formula	symmetry	functional	remark	bulk modulus K [GPa]
trigonal MnFe2	P-3m1, no. 164	MEAM (force field)	-	147
trigonal InGa5P6	P3m1, no. 156	SevenNet-l3i5+D3(BJ) (machine-learned potential)	-	73
orthorhombic Ni2Pd2Pt2Si3	Amm2, no. 38	SevenNet-l3i5 (machine-learned potential)	doubtful: it relaxed to a cell whose proportions differ from the given one's by over 8%	186
orthorhombic Cu2WS2Se2	Fmm2, no. 42	PBE+D3(BJ)	-	32
trigonal Hf4TeSe6S	P3m1, no. 156	r²SCAN+rVV10	-	32
PbSi2Ge3	Pmn21	PET-OMAD-S (machine-learned potential)	-	60
Pb4Se3S	Pm-3m	WC	-	56
trigonal Al3PAs2	P3m1, no. 156	GGA-PBE	-	72
orthorhombic PtAuSn8	C222, no. 21	PET-MAD-S 1.6 (machine-learned potential)	-	54
monoclinic In5GaPSb4As	Cm, no. 8	SevenNet-l3i5 (machine-learned potential)	-	42
WMoTe4	Cm	PET-OMat-S+D3(BJ) (machine-learned potential)	-	50
monoclinic Zr2Ti2NbN5	C2/m, no. 12	MACE-MPA-0 (machine-learned potential)	-	260
cubic Si4Ge3C	P-43m, no. 215	PET-OMat-S (machine-learned potential)	-	91
rhombohedral InAl3O6	R3, no. 146	GGA-PBE	-	200
Hf3CN2	C2/m	PET-OMAD-S (machine-learned potential)	-	252
Mo2GeSi3	Amm2	SevenNet-0 (machine-learned potential)	-	194
orthorhombic TiTa3NbC5	Imm2, no. 44	PET-OMat-S (machine-learned potential)	-	299
Ta4Fe4Bi3Sb	P-43m	MACE-MPA-0 (machine-learned potential)	-	190
orthorhombic Ti2MoWSi8	C222, no. 21	PET-OMAD-S (machine-learned potential)	-	169
orthorhombic Sn3Si5	Amm2, no. 38	r²SCAN	-	69
monoclinic B2Nb2SO7	Cm, no. 8	MACE-MPA-0 (machine-learned potential)	-	127
tetragonal Cs2PbGeI6	P4/m, no. 83	PET-MAD-S 1.6 (machine-learned potential)	-	17
rhombohedral Si3Ge3N8	R-3m, no. 166	PET-MAD-S 1.6 (machine-learned potential)	-	280
orthorhombic HfSnGeSiO8	Imm2, no. 44	MACE-MPA-0 (machine-learned potential)	-	195